- RuH₂(O)F₂ + H₂ → RuH₃(O)F + HF (gas-phase protonolysis): ωB97X-D3(BJ) (remark: a species has a lower, rearranged form) length of the newly formed Ru–H bond in the first product 1.57 Å, Mayer bond order of the new Ru-H bond in the first product 0.89, Hirshfeld stockholder charge on the first product's ruthenium atom 0.62 e